Simulation summary

compound & symmetry & functional & remark & ΔEf [eV atom⁻¹] \\
\hline
Ag₂BiAlS₄ & Pmn2₁ & vdW-DF2 & - & -0.7 \\
Ta₂Nb₃Pt & Cmmm & MACE-MPA-0 (machine-learned potential) & - & -0.2 \\
BaAg₄As₂ & P4₂/mnm & vdW-DF2 & doubtful: it includes the strain energy of another functional's geometry & -0.3 \\
MnNiSe₃ & R3̄ & PET-OMat-S (machine-learned potential) & - & -0.4 \\
ordered Ta₀.₅Nb₀.₅Mo & P4/mmm & r²SCAN & - & -0.2 \\
SrPtCuAs₂ & P4/nmm & GGA-PBEsol & - & -0.7 \\
Ir₅CoAl₄ & P4/mmm & HSE & doubtful: it includes the strain energy of another functional's geometry & -1.0 \\
Ba₃Zn₂NiO₆ & C2 & r2SCAN+rVV10 & - & -2.2 \\
Sc2HfGa & P4/mmm & MS-PBEl & doubtful: it includes the strain energy of another functional's geometry & -0.3 \\
BaMgSeSO₈ & R3 & DFT-LDA & doubtful: it includes the strain energy of another functional's geometry & -2.1 \\
Nb₂Co₃Ir₃ & Fmmm & PET-OMat-S (machine-learned potential) & - & -0.4 \\
FeCu₂Co₂Pt₄ & Cm & GAM & doubtful: it includes the strain energy of another functional's geometry & -0.1 \\
Zr3PdHg4 & I4/mmm & rSCAN & doubtful: it includes the strain energy of another functional's geometry & -0.2 \\
TaMo & P4mm & PET-MAD-S 1.6 (machine-learned potential) & - & -0.2 \\
Lu₃ScC₃ & Cc & HSE & - & -0.5 \\
Be4Sn4P4Bi3Sb & P1 & GGA-PBEsol & - & 0.0 \\